Simulation summary

When Mn5FeSn2 (Amm2) (-1% uniaxial strain along [010]) is calculated with PBEsol, the density of states within about 0.2 eV of the Fermi energy is 0.803 states/eV per atom, the electron spin polarization in an energy window around EF is 19.97 %, the maximum local spin moment is 1.599 μB, the total energy per atom referenced to zero strain is 0.879 meV per atom and the applied uniaxial stress (σ > 0 for tension) is -2.173 GPa.